First-principles data

Calculations on Na3MoO4Cl in P4/nmm with hybrid DFT (HSE06) yield a computed minimum direct band gap of 5.91 eV.
Calculations on olivine-type SnMg<sub>2</sub>Se<sub>4</sub> with hybrid DFT (HSE06) yield a computed minimum direct band gap of 2.37 eV.
With HSE06+D3, we obtain for GaInSeS<sub>2</sub> in Cmc2<sub>1</sub>, no. 36 a computed minimum direct band gap of 2.15 eV, a ρ of 4.84 g/cm^3 and a formation energy with respect to competing phases of 15 meV/atom.
With hybrid DFT (HSE06), we obtain for indium oxychloride in Pmmn, no. 59 a computed minimum direct band gap of 4.27 eV.